crystal	system	method	remark	core-level Ru 3d5/2 binding energy (from the Fermi level, calibrated to one measured line) [eV]	core-level Ru 3d5/2 binding-energy shift (relative to the substrate's own line) [eV]
bare Ru(0001) surface	surface Ru atom (bonded to 9 Ru, and to W of the adsorbate; level with the adsorbate-free surface's top heavy atom) beside the adsorbed product of the step WF6 → WF5* + F*, at a coverage of 0.99/nm²	PBEsol ΔSCF on r²SCAN+rVV10 geometries	its lab check passed, but had no case like this; the product may have lower forms	279.79	-0.20